DFT results

clean (001) surface of C54-TiSi2, reaction [C6H6N]* + MoCl5 → Cl* + [C6H6N]MoCl4 at a full inhibitor layer of aniline (bound by aniline → C6H6N* + H*; 4.5 per nm²), supercell area of 1.57 nm² by r2SCAN+rVV10 (remark: not checked against measurements; from a constrained structure, not a true saddle; the adsorbed precursor is ionized, so this holds only at about one per cell; the slab has a lower form) => activation barrier from the adsorbed state 1.66 eV